Simulation summary

[r2SCAN+U] NaYPuCl6 (space group P-31c, no. 163): magnetic moment at the Pu site = 5.52 Bohr magnetons